Formula; Space group; System; Functional; Remark; Result
model 3 of the SiO₂/Si(001) interface; -; "Si atom (bonded to 1 O at 1.64 Å and 3 Si at 2.32 to 2.35 Å; 3.0 Å from the defect's centre; 2.4 Å into the Si from the interface) at a regular Si-Si bond with added H (charge 0; spin moment 1 μB; 0.5 Å into the Si from the interface) in a stack"; HSE06 ΔSCF; "atoms' shifts narrowly missed their lab check; one small model of the interface; the mean of any spin-split line; the passivant doesn't stay bonded at the defect; the named bond stays whole, and another breaks; the frozen core made Si's shifts 12% too large in test molecules"; Si 2p core-level shift relative to the mean binding energy inside defect-free Si 0.55 eV
reduced-density amorphous InGaZnO₄ (ρ = 5.53 g cm⁻³); -; O atom (bonded to 1 Ga and 2 Zn at 1.81 to 1.93 Å), no defects, quench #8; HSE06 on r2SCAN geometries; "such values missed their lab check; a learned potential made the glass"; ¹⁷O quadrupolar coupling constant C_Q 4.48 MHz
gaseous carbon monoxide (CO); -; O atom (bonded to C), free molecule; r2SCAN ΔSCF on r2SCAN+rVV10 geometries; -; "vacuum-referenced O 1s core-level binding energy calibrated against one experimental peak 542.65 eV; ΔEB(O 1s) relative to O bound to 2 H in H₂O(g) 2.75 eV; O 1s BE shift, initial-state part (reference: O bonded to 2 H in gas-phase H₂O) 2.81 eV; final-state contribution to the O 1s core-level shift relative to O bonded to 2 H in gas-phase H₂O -0.06 eV"
Si(100)-(2×1), with one OH and one H on each dimer, and every OH on the same side of the row; -; "C atom (in C5H8O2; bonded to O and 2 C, and to Si of the surface) of reacted acetylacetone (enol) (inserted into a surface Si-Si bond), coverage 0.85 per nm²"; r2SCAN on r2SCAN+rVV10 geometries; other products may be lower; "ground-state Bader charge of C -0.05 e; final-state Bader charge of C, including the core-hole charge -0.78 e; adsorbate Bader electron gain in the core-hole state (overstates charge transfer) 0.35"
Mo_4 cluster supported on a MoS₂ monolayer; -; -; r2SCAN+rVV10; "this method missed its lab check; reactions weren't searched for, so a lower one may exist"; energy of the configuration with broken surface bonds relative to the lowest-energy intact one -2.89 eV
an isolated pair of neutral He and Ru atoms; -; lowest electronic state found, head-on collision, by centre-of-mass energy; scalar-relativistic Hartree-Fock; not checked against measurements; "turning-point distance for a collision energy of 1000 eV 0.2682 Å; turning-point distance for a collision energy of 3000 eV 0.1506 Å"
AlPPt₅; P4/mmm; crystal structure from r2SCAN; r2SCAN + Boltzmann transport with a constant mean free path; "this method missed its lab check; a component's sign depends on the scattering that is assumed"; "normal Hall coefficient at 295 K (low field along a, negative for n-type conduction) -0.962 ×10⁻¹⁰ m³/C; normal Hall coefficient at 295 K in a weak magnetic field parallel to c (negative for n-type conduction) 21.2 ×10⁻¹⁰ m³/C; direction-averaged initial slope dρ_H/dB of the ordinary Hall resistivity at 295 K (negative if electron-like) 6.41 ×10⁻¹⁰ m³/C"
fluorinated monoclinic HfO2(001), with 7.6 bridging F per nm²; -; F atom (bonded to Hf of the surface) of reacted HF (split into F (on Hf) and H (on O)), coverage 0.95 per nm²; r2SCAN on r2SCAN+rVV10 geometries; "one of several forms of this termination; the surface is metastable, as it has a lower form; other products may be lower"; "ground-state Bader charge of F -0.70 e; final-state Bader charge of F, including the core-hole charge 0.04 e; adsorbate Bader electron gain in the core-hole state (overstates charge transfer) 0.26"
gas-phase dissociative electron attachment e⁻ + Ni(MeCp)(OH) → Ni(OH)⁻ + MeCp; -; -; B2GP-PLYP-D3(BJ)//ωB97X-D3(BJ); "not checked against measurements; a ground state's spin is unsure"; minimum energy thermochemically required for the reaction at 0 K 2.61 eV
germanium (Ge); -; complex formed by interstitial fluorine and substitutional tin (Fᵢ–Sn_Ge), at the measured lattice, charge -1, atom: Ge with 3 Ge at 2.42 to 2.45 Å, 1 Sn at 2.58 Å and 1 F at 2.94 Å, 2.6 Å from the defect; r²SCAN; -; "ground-state Bader charge of Ge -0.07 e; defect-induced change in the Bader charge on germanium -0.07 e"
gas-phase electron-impact ion-pair formation InOI + e⁻ → InO⁺ (weakly bound complex) + I⁻ + e⁻; -; -; ωB97M-V//ωB97X-D3(BJ); not checked against measurements; minimum energy thermochemically required for the reaction at 0 K 7.97 eV
the reaction Sc(acac)3(g) + 3 [AlH(CH3)2]2(g) → Al3Sc(s) + 3 Al(acac)(CH3)2(g) + 6 CH4(g); -; acac: acetylacetonate; ωB97M(2) with measured sublimation enthalpies and rev-vdW-DF2's formation energy of the solid; the same calculation in ωB97M-V missed its lab check; ΔH_rxn(298 K) -3.51 eV
Sc(CH3C(O)CHC(CH2)O)(acac)2 adsorbed on Sc/Si-terminated ScSi(010) (axes c < a < b); -; acac: acetylacetonate; optB88-vdW//rev-vdW-DF2; "the same calculation in rev-vdW-DF2 missed its lab check; the program warned about an electronic state"; energy of formation from Sc(s), CH₄(g), H₂O(g) and H₂(g) 3.58 eV
substitutional Ni on Ru sites at the Σ3 (111)[11̄0] STGB in CsCl-structured RuAl; -; 6.49 at/nm² of solute; PBEsol + Landauer transport; "the same calculation in r2SCAN missed its lab check on pure metals' clean boundaries; the solute hardly binds there; the solute's site lies off the boundary plane; may not be converged"; "added area-specific resistance vs. the undoped boundary -0.6 fΩ m²; Sharvin-corrected specific resistance 0.897 fΩ m²; mean reflection coefficient for electrons 55.4 %; Landauer conductance per unit area 0.6181 ×10¹⁵ S/m²"
Al(Me-amd)Cl* → AlCl* + Me-amd* on the Al/Ni-terminated NiAl(110) surface; -; Me-amd: N,N'-dimethylacetamidinate; r2SCAN+rVV10//rev-vdW-DF2; "the same calculation in rev-vdW-DF2 missed its lab check; no saddle was found on the path; the top lies below the separated reactants or products"; top of the proposed energy profile, referenced to the adsorbed reactant 0.45 eV
gaseous SbCl3(PH3); -; name: trichloro(phosphine)antimony; ωB97X-D3(BJ); -; widest angle at antimony between Sb–Cl and Sb–P bonds 165 degrees
an isolated pair of neutral Al and Ca atoms; -; lowest electronic state found, spin-unrestricted; scalar-relativistic Hartree-Fock; unlike r2SCAN's; "net number of unpaired electrons at 0.8 Å 3; net number of unpaired electrons at 1.1 Å 1; net number of unpaired electrons at 1.8 Å 1; net number of unpaired electrons at 2 Å 1; net number of unpaired electrons at 2.6 Å 1"
the reaction AlH3(N(CH3)3)* → AlH3* + N(CH3)3* on Al-terminated θ-CuAl2(001) precovered with 1.1 acac per nm²; -; 1.83 nm² cell, acac: acetylacetonate; r2SCAN+rVV10//rev-vdW-DF2; "the same calculation in rev-vdW-DF2 missed its lab check on clean surfaces' barriers; only an estimate, as no saddle converged; the clean surface's cell may differ in width"; ΔETS relative to the clean surface (gas-phase reference for both) 0.31 eV
a-In–Ga–Zn–O with cation ratio In:Ga:Zn = 1:1:2; -; In atom (bonded to 5 O at 2.04 to 2.20 Å) (the higher in coupling of 2 such), no defects, quench #5; LAK on r2SCAN geometries; "such values missed their lab check, which had only other elements; a learned potential made the glass"; C_Q (e²qQ/h) of ¹¹⁵In 225 MHz
InP; F-43m; in hydrostatic tension; RPBE; -; "hydrostatic tensile stress at a mean linear strain of 0.8% 1.21 GPa; hydrostatic tensile stress at a mean linear strain of 2% 2.78 GPa; hydrostatic tensile stress at a mean linear strain of 4% 4.78 GPa; hydrostatic tensile stress at a mean linear strain of 6% 6.17 GPa; hydrostatic tensile stress at a mean linear strain of 8% 7.08 GPa; hydrostatic tensile stress at a mean linear strain of 10% 7.62 GPa"
GeCl₃-OGeH₃ dissolved in water; -; reactant, before attack at the bond written as a dash; B3LYP-D4/C-PCM; -; Ge–O_LG distance (LG: leaving group) 1.733 Å
isolated neutral In–W atom pair; -; lowest electronic state found, head-on collision, vs. center-of-mass energy; scalar-relativistic PBE0; "not checked against measurements; lacks spin-orbit coupling, which matters here"; "turning-point distance for a collision energy of 1 eV 2.170 Å; turning-point distance for a collision energy of 3 eV 2.029 Å; turning-point distance for a collision energy of 10 eV 1.794 Å; turning-point distance for a collision energy of 30 eV 1.530 Å; turning-point distance for a collision energy of 100 eV 1.237 Å"
Ti_Al at the Σ3 (112)[11̄0] STGB in CsCl-type IrAl; -; solute coverage of one atom per 0.88 nm²; RPBE; not checked against measurements; Rice-Wang strengthening energy per solute atom (positive = strengthening, negative = embrittling), solute in its most stable site on either fracture surface -0.19 eV
gas-phase reaction SnH3(NEt2) → SnH2 + HNEt2; -; -; CCSD(T)//PBE0-D3(BJ); not checked against measurements; reaction enthalpy at 298 K 61.4 kJ/mol
gas-phase dissociative ionization e⁻ + Zr(NMe2)(OH)3 → Zr(OH)3⁺ + NMe2 + 2 e⁻; -; -; ωB97M-V//ωB97X-D3(BJ); not checked against measurements; minimum energy thermochemically required for the reaction at 0 K 9.97 eV
clean InN (112̄0) facet; -; reaction Be (adatom) + In (top layer) → Be (top layer) + In (adatom) (an adatom's exchange into the top layer), A = 1.40 nm² per surface cell; HSE06-D3(BJ)//r2SCAN+rVV10; "not checked against measurements; its electronic state is in doubt"; "reaction barrier 0.74 eV; Ea,rev (from an intermediate) 3.08 eV; overall energy barrier (largest rise from any state to a later one) 0.74 eV"
interstitial Ru atom in amorphous hydrogenated silicon carbonitride, a-SiCN:H, containing 21 at.% H; -; midgap Fermi level; r2SCAN+rVV10 on r2SCAN geometries; "not checked against measurements; the glass is a bond-switching model; the guest binds to a flaw of the glass in some cells"; equilibrium charge state 0.00 e
the gas-phase dissociation GeH3(OSiMe3) → GeH2(OSiMe3) + H; -; -; r2SCAN-D4//ωB97X-D3(BJ); not checked against measurements; bond dissociation energy at 0 K 3.39 eV
clean (001) surface of In₀.₅Ga₀.₅As in the c(4×4)β structure; -; reaction 2 As (top layer) → As2(g) + a dimer vacancy (desorption of a group V dimer) at the two atoms of one dimer (bare As and bare As), dimer located midway along its block, lateral cell area 1.38 nm²; r2SCAN+rVV10; "for the first to leave a perfect terrace; one random arrangement of the alloy"; change in the reaction energy on including ZPE, with the products fully separated -0.04 eV
indium-doped wurtzite AlN (16.7% of cation sites); -; (0001) thin film under -3% biaxial strain, one quasirandom Al₄₀In₈N₄₈ supercell, monodomain state; r2SCAN+rVV10; this method missed its lab check; effective thin-film piezoelectric coefficient d33,f (substrate-clamped, along the surface normal) 2.08 pm/V
SiF₃CH₃(a) → CH₃(a) + SiF₃(a) at the Si-terminated Mo₃Si(110) surface; -; -; RPBE//rev-vdW-DF2; "DFT didn't follow the whole path; the reactant is unbound in this method, so this means little"; reaction barrier measured from the adsorbed reactant 1.47 eV
reaction Ta(N(CH3)2)5(g) + Si2Cl6(g) + 1/2 H2(g) → TaSi2(s) + 5 HCN(g) + 5 CH4(g) + 6 HCl(g); -; -; rev-vdW-DF2; this method missed its lab check, putting depositions too far uphill; "ΔEel for the reaction 10.50 eV; ΔrG at 200 °C, pi = 1 bar for every gas -0.30 eV; ΔrG at 300 °C, pi = 1 bar for every gas -2.28 eV; ΔrG at 400 °C, pi = 1 bar for every gas -4.24 eV"